1. HfSnSi2O8 (I-4m2): SevenNet-0+D3(BJ) (machine-learned potential) G_VRH 95.20 GPa, Hill-averaged Young's modulus 248.1 GPa, elastic tensor component C11 380.8 GPa, elastic tensor component C12 68.00 GPa, elastic tensor component C13 142.7 GPa, elastic tensor component C33 442.8 GPa
2. W2MoO9 (Cmmm): PET-MAD-S 1.6 (machine-learned potential) G_VRH 110.7 GPa, Hill-averaged Young's modulus 272.0 GPa